Q: What does r2SCAN+D4 give for the (11-20) Li2Ba2SbBi surface in P-6m2 (7.4-Å-thick slab) (remark: doubtful: it includes the strain energy of another functional's geometry)?
A: The γ_surf is 0.75 J m⁻².

Q: What does r2SCAN give for HfSc5Au8 intermetallic in Cmmm?
A: The Hf–neighbour distance averaged over the 5 closest atoms is 2.896 Å.

Q: What does r2SCAN give for Mn substituting for Mo in TiTa2Mo6 in P-31m (1 in 18)?
A: The N(E) within ~0.4 eV of EF is 0.648 states/eV per atom.

Q: What does WC give for MgHgTeSe in Pm?
A: The V/N is 30.0 Å3/atom.

Task: estimate the HSE06 result for As substituting for Se (site 2 of 2) in W3Se2Te4 in P3m1 (1 in 8) (remark: doubtful).
Answer: calculated largest gap near EF 0.540 eV, M_tot per cell 0.001 Bohr magnetons and highest spin magnetic moment among all atomic sites 0.001 Bohr magnetons

Q: What does HSE12 give for the (100) surface plane of La2Ni2Sn intermetallic in P4/mbm (3.7-Å-thick slab)?
A: The N(E) within ~0.2 eV of EF is 0.590 states/eV per atom.

Q: What does PBEsol give for Y3AlInN5 in Imm2?
A: The effective mass of electrons is 0.31 m0.

Task: estimate the rVV10 result for Hf2Pt3S7Se3 in Cm.
Answer: lowest optical phonon frequency at Γ (imaginary shown as negative) 25.23 1/cm

Q: What does MACE-MPA-0 (machine-learned potential) give for a neutral germanium vacancy defect (v_Ge) in manganese gallium germanide Mn4GaGe3 in R3 (32-atom supercell, referenced to the pure elements)?
A: The E_f is 1.81 eV.

Q: What does PBEsol give for the (110) surface of NbMo8 in I4/mmm (13.3 Å film)?
A: The calculated bandgap is 0.00 eV.

Experimentally, undoped Mg2SiO4 (forsterite, Pnma) has a band gap of 8.8 eV (298 K, approximate value).
Q: What does PBEsol give for a substitutional scandium impurity at the magnesium site (Sc_Mg) (site 1 of 2) in Mg2SiO4 in P-3m1 (substitution level 1/8)?
A: The calculated largest gap near EF is 4.318 eV and the calculated gap between the highest occupied and lowest unoccupied levels is 0.000 eV.

Task: estimate the r2SCAN result for neutral oxygen in an interstitial position (O_i) in KAgSiF6 in P312 (27-atom supercell, referenced to the pure elements).
Answer: E_f 1.83 eV